Computed values

crystal	symmetry	system	method	remark	result
TiTaGe	P31m	-	AM05	-	density of electronic states g(E) within roughly 0.4 eV on either side of the Fermi level 0.799 states/eV per atom
intermetallic Zr2Ag3	No. 139	-	HSE12s	-	density of electronic states g(E) within roughly 0.4 eV on either side of the Fermi level 0.415 states/eV per atom
Ti4V2C3N3	No. 156	-	TM	-	density of electronic states g(E) within roughly 0.4 eV on either side of the Fermi level 0.435 states/eV per atom
tantalum tungsten nitride TaWN	No. 157	neutral N vacancy (site 2 of 2), 27-atom host supercell	HSE12s	-	density of electronic states g(E) within roughly 0.4 eV on either side of the Fermi level 0.414 states/eV per atom
strontium palladium antimonide Sr3Pd4Sb4	No. 71	-	r2SCAN+SOC	-	density of electronic states g(E) within roughly 0.4 eV on either side of the Fermi level 0.445 states/eV per atom
scandium monotelluride	No. 194	-	optB88-vdW	-	density of electronic states g(E) within roughly 0.4 eV on either side of the Fermi level 0.712 states/eV per atom
MgYScAl	F-43m	Hf substituting for Y, 1 in 8	r2SCAN-L	-	density of electronic states g(E) within roughly 0.4 eV on either side of the Fermi level 0.644 states/eV per atom
intermetallic FeCo6Al5	No. 12	substitutional Hg impurity at the Al site (site 3 of 3), on 1 of 15 sublattice sites	HSE06 hybrid DFT	-	density of electronic states g(E) within roughly 0.4 eV on either side of the Fermi level 0.379 states/eV per atom; DOS spin polarization near E_F -22.19 %; net spin magnetic moment per cell 25.39 Bohr magnetons; largest local magnetic moment (spin contribution) 3.266 Bohr magnetons
Fe3CoPtNi5	Pm	-	r2SCAN meta-GGA	-	density of electronic states g(E) within roughly 0.4 eV on either side of the Fermi level 0.685 states/eV per atom; DOS spin polarization near E_F -56.74 %; largest local magnetic moment (spin contribution) 2.995 Bohr magnetons
zinc copper nickel selenide ZnCu4NiSe8	No. 160	-	TM	-	density of electronic states g(E) within roughly 0.4 eV on either side of the Fermi level 0.757 states/eV per atom
strontium molybdenum tungsten oxide Sr4MoWO8	No. 65	-	AM05	-	density of electronic states g(E) within roughly 0.4 eV on either side of the Fermi level 0.365 states/eV per atom; largest local magnetic moment (spin contribution) 0.003 Bohr magnetons
NbMoS2Se2	No. 25	neutral H interstitial, 24-atom host supercell	SG4	-	density of electronic states g(E) within roughly 0.4 eV on either side of the Fermi level 0.399 states/eV per atom
lead niobium oxide PbNbO3	No. 221	substitutional In impurity at the Pb site, with 25% indium	HSE06 hybrid DFT	-	density of electronic states g(E) within roughly 0.4 eV on either side of the Fermi level 0.236 states/eV per atom
tungsten iron phosphide W2Fe3P	No. 194	-	HSE06 hybrid DFT	-	density of electronic states g(E) within roughly 0.4 eV on either side of the Fermi level 0.312 states/eV per atom; DOS spin polarization near E_F -3.50 %; largest local magnetic moment (spin contribution) 2.949 Bohr magnetons
yttrium gallium silicide Y2GaSi2	No. 127	-	mBEEF	-	density of electronic states g(E) within roughly 0.4 eV on either side of the Fermi level 0.349 states/eV per atom
MgLa2Al	P4/mmm	neutral La-on-Al antisite, 32-atom cell	DFT (PBEsol)	-	density of electronic states g(E) within roughly 0.4 eV on either side of the Fermi level 0.906 states/eV per atom
vanadium rhodium silicide V6RhSi	No. 200	substitutional Ga impurity at the Si site, on 1 of 4 sublattice sites	HSE06 hybrid DFT	-	density of electronic states g(E) within roughly 0.4 eV on either side of the Fermi level 0.719 states/eV per atom
intermetallic CaZn4Al2	No. 139	-	DFT-LDA	-	density of electronic states g(E) within roughly 0.4 eV on either side of the Fermi level 0.390 states/eV per atom
Pt5PdTe9S3	No. 8	-	r2SCAN+D3(BJ)	-	density of electronic states g(E) within roughly 0.4 eV on either side of the Fermi level 0.292 states/eV per atom; alloy formation enthalpy from the C2/m parent compounds Pt5PdS12 and Pt5PdTe12 40.66 meV/atom
intermetallic Au6Ag5Cu	No. 71	neutral antisite Cu on the Ag sublattice (site 1 of 3), 36-atom host supercell	r2SCAN meta-GGA	-	density of electronic states g(E) within roughly 0.4 eV on either side of the Fermi level 0.263 states/eV per atom
intermetallic Pd4Ag5	No. 12	substitutional Pt impurity at the Pd site (next to 8 Ag and 4 Pd), on 1 of 16 sublattice sites	HSE06 hybrid DFT	-	density of electronic states g(E) within roughly 0.4 eV on either side of the Fermi level 0.238 states/eV per atom
intermetallic Pd8CuIn2	No. 12	-	N12	-	density of electronic states g(E) within roughly 0.4 eV on either side of the Fermi level 0.601 states/eV per atom
intermetallic LaAgIn5	No. 123	-	r2SCAN+SOC	-	density of electronic states g(E) within roughly 0.4 eV on either side of the Fermi level 0.423 states/eV per atom
calcium copper antimonide CaCuSb	No. 194	-	TPSS	doubtful: the average over energy may be far from the value at the Fermi level itself, and can even change the other way	density of electronic states g(E) within roughly 0.4 eV on either side of the Fermi level 0.208 states/eV per atom